{"formula": "Rh", "sg": "Fm-3m", "case": "W on Rh's site at the intrinsic stacking fault on (111)", "xc": "DFT (r2SCAN)", "remark": "this method missed its lab check", "change in the fault energy per 1% of sites (estimated for a dilute random solution) [mJ/m²]": -14.8}
{"formula": "Al", "sg": "Fm-3m", "case": "As on Al's site at the intrinsic stacking fault on (111)", "xc": "r2SCAN (VASP)", "remark": "this method missed its lab check", "change in the fault energy per 1% of sites (estimated for a dilute random solution) [mJ/m²]": -6.6}
{"formula": "iridium", "sg": "Fm3̄m, No. 225", "case": "Ir-site Cd at the (111) ISF", "xc": "DFT (r2SCAN)", "remark": "this method missed its lab check", "change in the fault energy per 1% of sites (estimated for a dilute random solution) [mJ/m²]": -19.1}